Calculated properties

Crystal & Symmetry & System & Theory & Remark & Result \\
\hline
cubic Al2Sc & Fd-3m, No. 227 & free-standing 0.69 nm thick (100) film, 7 atomic layers, both faces Al-terminated, 300 K, current along the less conductive in-plane <110> axis, by projection on atomic spheres & r2SCAN & the relaxation wasn't fully converged; magnetic here, unlike the bulk, perhaps spuriously; functionals differ widely on its moments & G_layer/G_total (ballistic, layer 1 from the top, Al) 9.0 %; G_layer/G_total (ballistic, layer 2 from the top, Sc) 21.1 %; G_layer/G_total (ballistic, layer 3 from the top, Al) 5.1 %; G_layer/G_total (ballistic, layer 4 from the top, Sc) 25.6 %; G_layer/G_total (ballistic, layer 5 from the top, Al) 5.0 %; G_layer/G_total (ballistic, layer 6 from the top, Sc) 27.4 % \\
tetragonal Pt2Si & I4/mmm, No. 139 & free-standing 0.66 nm thick (101) film, 6 atomic layers, both faces Pt-terminated and cut 0.82 Å above the next Si layer, 300 K, current along [010], by projection on atomic spheres & r2SCAN & - & G_layer/G_total (ballistic, layer 1 from the top, Pt) 26.7 %; G_layer/G_total (ballistic, layer 2 from the top, Si) 4.6 %; G_layer/G_total (ballistic, layer 3 from the top, Pt) 18.7 % \\
tetragonal CuAl2 & I4/mcm, No. 140 & free-standing 0.8 nm thick (100) film, 8 atomic layers, both faces Al-terminated and cut 1.09 Å above the next Al layer, with 3.5 H atoms/nm² adsorbed in an ordered layer on the top face, 300 K, current along [001], by projection on atomic spheres & r2SCAN & - & G_layer/G_total (ballistic, layer 6 from the top, Cu) 22.5 %; G_layer/G_total (ballistic, layer 7 from the top, Al) 9.7 %; G_layer/G_total (ballistic, layer 8 from the top, Al) 8.8 % \\
trigonal Ta2N & P-3m1, No. 164 & free-standing 3.92 nm thick (0001) film, 24 atomic layers, both faces Ta-terminated and cut 1.26 Å above the next N layer, 300 K, current along [11-20], by projection on atomic spheres & r2SCAN & - & G_layer/G_total (ballistic, layer 7 from the top, Ta) 6.0 %; G_layer/G_total (ballistic, layer 8 from the top, N) 0.8 %; G_layer/G_total (ballistic, layer 9 from the top, Ta) 5.9 %; G_layer/G_total (ballistic, layer 10 from the top, Ta) 6.4 %; G_layer/G_total (ballistic, layer 11 from the top, N) 1.0 %; G_layer/G_total (ballistic, layer 12 from the top, Ta) 6.2 % \\
trigonal Cu2Al3 & P-3m1, No. 164 & free-standing 1.16 nm diameter [2-1-10] nanowire, 30 atoms per repeat, as Al18Cu12, 300 K, current along the wire, by projection on atomic spheres & r2SCAN & magnetic here, unlike the bulk, perhaps spuriously; functionals differ widely on its moments; another spin state competes & relative contribution of under-coordinated atoms to the ballistic conductance 71.0 % \\
Co & P63/mmc & free-standing 1.19 nm thick (0001) film, 6 atomic layers, with 9.6 F atoms/nm² adsorbed in an ordered layer on the top face, 300 K, current along [11-20], by projection on atomic spheres & PBEsol & - & fraction of the ballistic conductance carried by the adsorbed F atoms 0.8 %; relative contribution of atomic layer 1 from the top to the ballistic conductance 14.8 %; relative contribution of atomic layer 2 from the top to the ballistic conductance 14.7 %; relative contribution of atomic layer 3 from the top to the ballistic conductance 16.9 %; relative contribution of atomic layer 4 from the top to the ballistic conductance 18.1 %; relative contribution of atomic layer 5 from the top to the ballistic conductance 15.1 % \\
tetragonal Al3Zr & I4/mmm, No. 139 & free-standing 1.08 nm thick (001) film, D023 structure, 7 atomic layers, both faces Al-terminated and cut 2.14 Å above the next Al/Zr layer, 300 K, current along [010], by projection on atomic spheres & r2SCAN & - & G_layer/G_total (ballistic, layer 1 from the top, Al) 17.5 %; G_layer/G_total (ballistic, layer 2 from the top, Al) 4.0 %; G_layer/G_total (ballistic, layer 3 from the top, Zr) 24.7 %; G_layer/G_total (ballistic, layer 4 from the top, Al) 7.7 % \\